Computed values

Within PET-OMat-S (machine-learned potential), the Ti-Cr-Ru-Ir compound TiCrRu₂Ir₄ (P4/mmm, No. 123) is found to have an elastic Debye temperature of 447.2 K.
Within DFT-PBEsol, K$_{4}$AuICl$_{2}$ (P2/m, No. 10) is found to have an elastic Debye temperature of 154.8 K.